Simulation summary

bare monoclinic-phase HfO2 (-111) substrate, surface Hf atom (bonded to 6 O, and to C of the adsorbate; 1.4 Å below the adsorbate-free surface's top heavy atom) beside intact adsorbed Ru(EtCp)2, surface coverage 0.76 nm⁻² by r²SCAN ΔSCF on r²SCAN+rVV10 geometries (remark: its lab check passed, but had no case like this; its calibration, in a metal, may not carry over; less sure for a transition metal in a compound) => Hf 4f7/2 core-electron binding energy (CEBE) from the adsorbate-free substrate's vacuum level on a scale anchored to one measured line 21.62 eV